Simulation summary

formula & symmetry & system & observed & functional & result \\
\hline
monoclinic NbHfPt$_{2}$Te$_{8}$ & No. 12 & - & - & r2SCAN+rVV10 & theoretical density 8.464 g/cc; mean nearest-neighbour distance 2.761 Å; lattice parameter along the a axis 25.48 Å; b 3.936 Å; c 6.832 Å; cell angle beta (conventional cell) 105.5 ° \\
tetragonal Mn$_{2}$Co$_{3}$Pt$_{2}$Ni & No. 119 & - & - & PBEsol & theoretical density 12.96 g/cc; mean nearest-neighbour distance 2.537 Å; lattice parameter along the a axis 3.629 Å; c 14.32 Å; average of the 12 shortest interatomic distances from the Mn site 2.554 Å \\
monoclinic Sn$_{2}$Ta$_{2}$O$_{7}$ & No. 12 & - & Sn2Ta2O7 (sukulaite, Fd-3m): density 8.33 g/cm³ (synthetic) & r2SCAN & theoretical density 7.680 g/cc; mean nearest-neighbour distance 1.951 Å; lattice parameter along the a axis 8.145 Å; b 6.888 Å; c 5.491 Å; cell angle beta (conventional cell) 93.04 ° \\
cubic Mg$_{2}$Sc$_{6}$O & No. 225 & (110) biaxial strain, ε = -3% & - & r2SCAN & theoretical density 3.087 g/cc; mean nearest-neighbour distance 2.408 Å; shortest Mg–neighbor distance in the first coordination shell 3.120 Å; longest center-to-vertex distance in the Mg coordination polyhedron 3.267 Å; perpendicular strain ε$_{⊥}$ along the (110) normal 1.583 % \\
monoclinic CoMoSe$_{4}$ & No. 13 & - & - & PBEsol & theoretical density 7.282 g/cc; mean nearest-neighbour distance 2.348 Å; lattice parameter along the a axis 5.266 Å; b 6.818 Å; c 5.981 Å; cell angle beta (conventional cell) 91.32 ° \\
tetragonal TiSnPt$_{10}$P$_{2}$ & No. 139 & - & - & r2SCAN & theoretical density 16.60 g/cc; mean nearest-neighbour distance 2.548 Å; lattice parameter along the a axis 5.600 Å; c 13.91 Å; average of the 12 shortest interatomic distances from the Sn site 2.844 Å \\
InAl3NAs3 & P3m1 & - & - & r2SCAN & theoretical density 4.323 g/cc; mean nearest-neighbour distance 2.332 Å; lattice parameter along the a axis 3.863 Å; c 12.92 Å; average of the 4 shortest interatomic distances from the N site 2.247 Å \\
cubic V$_{12}$Cr$_{2}$SiGe & No. 202 & - & - & r2SCAN & theoretical density 6.553 g/cc; mean nearest-neighbour distance 2.372 Å; lattice parameter along the a axis 9.387 Å; average of the 12 shortest interatomic distances from the Cr site 2.611 Å \\
monoclinic Cu$_{2}$TiS$_{3}$ & No. 9 & - & - & PBEsol & theoretical density 4.153 g/cc; mean nearest-neighbour distance 2.254 Å; lattice parameter along the a axis 6.369 Å; b 11.05 Å; c 6.519 Å; cell angle beta (conventional cell) 109.1 ° \\
monoclinic InAl$_{2}$BP$_{4}$ & No. 8 & - & - & r2SCAN & theoretical density 3.258 g/cc; mean nearest-neighbour distance 2.208 Å; lattice parameter along the a axis 14.12 Å; b 3.766 Å; c 6.552 Å; cell angle beta (conventional cell) 117.4 ° \\
orthorhombic ZnSnO$_{2}$ & No. 59 & - & - & r2SCAN & theoretical density 6.307 g/cc; mean nearest-neighbour distance 2.136 Å; lattice parameter along the a axis 3.090 Å; b 3.113 Å; c 11.83 Å; average of the 5 shortest interatomic distances from the Zn site 2.168 Å \\
trigonal Mg$_{2}$Sn$_{4}$Se$_{5}$Te & No. 156 & - & - & r2SCAN & theoretical density 5.529 g/cc; mean nearest-neighbour distance 2.896 Å; lattice parameter along the a axis 4.187 Å; c 20.69 Å; average of the 6 shortest interatomic distances from the Mg site 2.859 Å \\
Li2HfS2Se & C2/m & - & - & PBEsol & theoretical density 4.519 g/cc; mean nearest-neighbour distance 2.419 Å; lattice parameter along the a axis 19.18 Å; b 3.728 Å; c 6.899 Å; cell angle beta (conventional cell) 92.00 ° \\
monoclinic Mo$_{3}$PtS$_{7}$Te & No. 6 & - & - & r2SCAN+D3(BJ) & theoretical density 5.831 g/cc; mean nearest-neighbour distance 2.402 Å; lattice parameter along the a axis 5.652 Å; b 3.316 Å; c 12.76 Å; cell angle beta (conventional cell) 95.91 ° \\
orthorhombic AgInSe$_{2}$ (AISe) & No. 38 & - & AgInSe2 (chalcopyrite, I-42d): density 5.81 g/cm³ (X-ray) & r2SCAN & theoretical density 5.579 g/cc; mean nearest-neighbour distance 2.586 Å; lattice parameter along the a axis 8.667 Å; b 8.590 Å; c 12.17 Å \\
tetragonal SrTlAlSe$_{4}$ & No. 125 & - & - & HSE06 & theoretical density 5.084 g/cc; mean nearest-neighbour distance 2.566 Å; lattice parameter along the a axis 7.870 Å; c 6.696 Å; average of the 4 shortest interatomic distances from the Tl site 2.675 Å \\